DFT results

According to DFT (PBE), Ga4NP3 (P-4m2) has a lowest ω_opt(Γ) (< 0 if imaginary) of 83.72 1/cm.
At the MACE-MPA-0 (machine-learned potential) level, VZr4HfN6 (Pm) shows a lowest ω_opt(Γ) (< 0 if imaginary) of 81.31 1/cm.
At the SevenNet-l3i5 (machine-learned potential) level, SnSi3 (Fmm2) (-1.5% biaxial strain in the (010) plane) shows a lowest ω_opt(Γ) (< 0 if imaginary) of 132.0 1/cm.
According to DFT (PBEsol), wurtzite GaSb (-1% biaxial strain in the (10-10) plane) has a lowest ω_opt(Γ) (< 0 if imaginary) of 30.17 1/cm.
At the PET-OMat-S (machine-learned potential) level, BaK3Se2I (P4/mmm) shows a lowest ω_opt(Γ) (< 0 if imaginary) of -28.81 1/cm.
According to DFT (PBE), MoGa2O6 (P4_2/mnm) has a lowest ω_opt(Γ) (< 0 if imaginary) of -27.90 1/cm.
According to GFN1-xTB (tight binding), MoWS4 (P-6m2) (+2.25% biaxial strain in the (0001) plane) (remark: doubtful: it relaxed to a cell whose proportions differ from the given one's by over 8%) has a lowest ω_opt(Γ) (< 0 if imaginary) of 21.75 1/cm.
According to PET-OMat-S (machine-learned potential), TiBaLiH6 (F-43m) has a lowest ω_opt(Γ) (< 0 if imaginary) of 145.5 1/cm.